Computed values

Crystal & Space group & System & Functional & Result \\
\hline
AlPtMn & P6$_{3}$/mmc & (0001) surface & DFT (r2SCAN) & surface energy 1.45 J/m2 \\
ordered ZnSe$_{0.5}$S$_{0.5}$ & P-4m2 & - & HSE06+D3 & computed band gap 2.85 eV \\